Calculated properties

Calculations on an ordered monolayer of the carboxylic acid C13H23F3O2 (R-COOH → RCOO* + H*, R = 12,12,12-trifluorododecyl, H* on a surface anion) on bare (0001)-oriented α-Al₂O₃ substrate (molecules packed at 3.83 per nm², 3 to a cell) with rev-vdW-DF2 (remark: this kind of calculation missed its lab check; such tilts were far too large; includes a rearrangement of the surface; a surface atom has sunk, which raises the work function, and another form may be as low) yield a tail tilt ⟨θ⟩ from the surface normal of 46.3 degrees.
Calculations on an ordered monolayer of the thiol C12H26S (R-SH → RS* + H*, R = dodecyl, H* on a surface anion) on TiO₂(101) (anatase, clean surface) (molecules packed at 3.45 per nm², 2 to a cell) with rev-vdW-DF2 (remark: this kind of calculation missed its lab check; such tilts were far too large; protons moved, so the layer isn't quite the equation's product) yield a tail tilt ⟨θ⟩ from the surface normal of 52.5 degrees.
Calculations on an ordered monolayer of the carboxylic acid C12H24O2 (R-COOH → RCOO* + H*, R = undecyl, H* on a surface anion) on bare monoclinic WO3(001) (3.69 molecules per nm², 2 per cell) with rev-vdW-DF2 (remark: this kind of calculation missed its lab check; such tilts were far too large; protons moved, so the layer isn't quite the equation's product) yield a tail tilt ⟨θ⟩ from the surface normal of 49 degrees.
Calculations on an ordered monolayer of the phosphonic acid C8H19O3P (R-PO(OH)2 → RPO3* + H2, R = octyl) on clean Ru(0001) single-crystal surface (molecules packed at 4.54 per nm², 2 to a cell) with rev-vdW-DF2 (remark: this kind of calculation missed its lab check; such tilts were far too large) yield a tail tilt ⟨θ⟩ from the surface normal of 37.5 degrees.
Calculations on an ordered monolayer of the thiol C4H10S (R-SH → RS* + ½ H2, R = butyl) on bare Ta(110) (3.72 molecules per nm², 2 per cell) with rev-vdW-DF2 (remark: this kind of calculation missed its lab check; such tilts were far too large) yield a tail tilt ⟨θ⟩ from the surface normal of 47 degrees.
Calculations on an ordered monolayer of the carboxylic acid C13H10O2 (R-COOH → RCOO* + ½ H2, R = biphenyl-4-yl) on bare Cu(111) (4.55 molecules per nm², 2 per cell) with rev-vdW-DF2 (remark: this kind of calculation missed its lab check; such tilts were far too large) yield a tail tilt ⟨θ⟩ from the surface normal of 2 degrees.
Calculations on an ordered monolayer of the alkene C12H7F17 (Ge-H* + R-CH=CH2 → Ge-CH2CH2R*, R = 1H,1H,2H,2H-perfluorodecyl) on (2×1)-reconstructed Ge(100) surface with each dimer atom capped by a single H (molecules packed at 3.13 per nm², 2 to a cell) with rev-vdW-DF2 (remark: this kind of calculation missed its lab check; such tilts were far too large) yield a tail tilt ⟨θ⟩ from the surface normal of 40.5 degrees.
Calculations on an ordered monolayer of the thiol C4H10S (R-SH → RS* + ½ H2, R = butyl) on clean Ir(111) single-crystal surface (molecules packed at 4.49 per nm², 2 to a cell) with rev-vdW-DF2 (remark: this kind of calculation missed its lab check; such tilts were far too large) yield a tail tilt ⟨θ⟩ from the surface normal of 39 degrees.
Calculations on an ordered monolayer of the amine C10H6F17N (R-NH2 → RNH2*, R = 1H,1H,2H,2H-perfluorodecyl) on bare monoclinic HfO₂(1̄11) substrate (molecules packed at 3.44 per nm², 3 to a cell) with rev-vdW-DF2 (remark: this kind of calculation missed its lab check; such tilts were far too large) yield a tail tilt ⟨θ⟩ from the surface normal of 25 degrees.
With rev-vdW-DF2, we obtain for an ordered monolayer of the sulfonic acid C6H6O3S (R-SO3H → RSO3* + ½ H2, R = phenyl) on clean W(110) single-crystal surface (molecules packed at 4.04 per nm², 2 to a cell) (remark: this kind of calculation missed its lab check; such tilts were far too large) a tail tilt ⟨θ⟩ from the surface normal of 6.5 degrees.
With rev-vdW-DF2, we obtain for an ordered monolayer of the alkyne C12H5F17 (Si-H* + R-C≡CH → Si-CH=CHR*, R = 1H,1H,2H,2H-perfluorodecyl) on (2×1)-reconstructed Si(100) surface with each dimer atom capped by a single H (molecules packed at 2.26 per nm², 2 to a cell) (remark: this kind of calculation missed its lab check; such tilts were far too large) a tail tilt ⟨θ⟩ from the surface normal of 54 degrees.
With rev-vdW-DF2, we obtain for an ordered monolayer of the amine C6H7N (R-NH2 → RNH2*, R = phenyl) on bare Cu₂O(111) surface (molecules packed at 4.84 per nm², 3 to a cell) (remark: this kind of calculation missed its lab check; such tilts were far too large; a non-stoichiometric surface may be more stable; not every molecule is bonded to the surface; includes a rearrangement of the surface) a tail tilt ⟨θ⟩ from the surface normal of 27.3 degrees.
With rev-vdW-DF2, we obtain for an ordered monolayer of the thiol C12H26S (R-SH → RS* + H*, R = dodecyl, H* on a surface anion) on bare AlN(101̄0) surface (molecules packed at 4.32 per nm², 2 to a cell) (remark: this kind of calculation missed its lab check; such tilts were far too large) a tail tilt ⟨θ⟩ from the surface normal of 42.5 degrees.
Calculations on an ordered monolayer of the phosphonic acid C7H9O3P (R-PO(OH)2 → RPO3H* + H*, R = benzyl, H* on a surface anion) on bare wurtzite ZnO(10-10) (molecules packed at 3.98 per nm², 2 to a cell) with rev-vdW-DF2 (remark: this kind of calculation missed its lab check; such tilts were far too large; protons moved, so the layer isn't quite the equation's product) yield a tail tilt ⟨θ⟩ from the surface normal of 48 degrees.
With rev-vdW-DF2, we obtain for an ordered monolayer of the thiol C6H6S (R-SH → RS* + ½ H2, R = phenyl) on clean Pt(111) single-crystal surface (molecules packed at 4.28 per nm², 2 to a cell) (remark: this kind of calculation missed its lab check; such tilts were far too large) a tail tilt ⟨θ⟩ from the surface normal of 32.5 degrees.
With rev-vdW-DF2, we obtain for an ordered monolayer of the silanetriol C12H12O3Si (O-H* + R-Si(OH)3 → O-Si(OH)2R* + H2O, R = biphenyl-4-yl) on α-quartz SiO₂(0001) surface with a geminal silanol density of 9.7 nm⁻² (molecules packed at 4.87 per nm², 2 to a cell) (remark: this kind of calculation missed its lab check; such tilts were far too large; the silanes aren't cross-linked; includes a rearrangement of the surface) a tail tilt ⟨θ⟩ from the surface normal of 18.5 degrees.
Calculations on an ordered monolayer of the carboxylic acid C13H23F3O2 (R-COOH → RCOO* + ½ H2, R = 12,12,12-trifluorododecyl) on bare Mo(110) (4.09 molecules per nm², 2 per cell) with rev-vdW-DF2 (remark: this kind of calculation missed its lab check; such tilts were far too large; a carboxylate has bent over, and binds through its carbon too) yield a tail tilt ⟨θ⟩ from the surface normal of 44.5 degrees.
With rev-vdW-DF2, we obtain for an ordered monolayer of the thiol C12H26S (R-SH → RS* + ½ H2, R = dodecyl) on clean Au(111) single-crystal surface (molecules packed at 5.49 per nm², 2 to a cell) (remark: this kind of calculation missed its lab check; without the metal adatoms that real thiolates bind; such tilts were far too large; without the herringbone reconstruction) a tail tilt ⟨θ⟩ from the surface normal of 25 degrees.
Calculations on an ordered monolayer of the silanetriol C12H28O3Si (O-H* + R-Si(OH)3 → O-Si(OH)2R* + H2O, R = dodecyl) on β-Si₃N₄(0001) surface with 6.0 OH/nm² and 6.0 NH/nm² (molecules packed at 4 per nm², 2 to a cell) with rev-vdW-DF2 (remark: this kind of calculation missed its lab check; such tilts were far too large; the silanes aren't cross-linked) yield a tail tilt ⟨θ⟩ from the surface normal of 3 degrees.
Calculations on an ordered monolayer of the phosphonic acid C11H25O3P (R-PO(OH)2 → RPO3H* + ½ H2, R = undecyl) on bare TiN(100) surface (molecules packed at 4.48 per nm², 2 to a cell) with rev-vdW-DF2 (remark: this kind of calculation missed its lab check; such tilts were far too large) yield a tail tilt ⟨θ⟩ from the surface normal of 39 degrees.
With rev-vdW-DF2, we obtain for an ordered monolayer of the carboxylic acid C13H26O2 (R-COOH → RCOO* + H*, R = dodecyl, H* on a surface anion) on bare monoclinic ZrO₂(1̄11) substrate (molecules packed at 4.51 per nm², 2 to a cell) (remark: this kind of calculation missed its lab check; such tilts were far too large) a tail tilt ⟨θ⟩ from the surface normal of 42.5 degrees.